DFT results

## BeBiO3 [R3]
r2SCAN results
formation energy: -1.4 eV per atom

## Ag3Sc2Au2Zn [P-4m2]
SevenNet-l3i5 (machine-learned potential) results
formation energy: -0.4 eV per atom

## SiWCN [P3m1]
HSE06 results
remark: doubtful: it includes the strain energy of another functional's geometry
formation energy: 0.0 eV per atom

## TaWSi2C4 [P3m1]
HSE06 results
remark: doubtful: it includes the strain energy of another functional's geometry
formation energy: 0.1 eV per atom

## InBiTa2O8 [P-1]
PBEsol results
formation energy: -2.3 eV per atom

## LaCuS2 [Pmma]
HSE06 results
formation energy: -1.5 eV per atom

## ordered Mg0.5Cd0.5At2 [I4_1/a]
LDA results
formation energy: -0.7 eV per atom

## Li2Cd2PSb [R3m]
r2SCAN results
formation energy: -0.5 eV per atom

## TaW4Mo [Cmm2]
vdW-DF2 results
formation energy: 0.0 eV per atom

## Sn2TiSe4S2 [C2/m]
rev-vdW-DF2 results
remark: doubtful: it includes the strain energy of another functional's geometry
formation energy: -0.6 eV per atom

## PdTeI2 [P2_1/m]
GAM results
remark: doubtful: it includes the strain energy of another functional's geometry
formation energy: -0.2 eV per atom

## Ti2VPt [P4/mmm]
r2SCAN results
formation energy: -0.6 eV per atom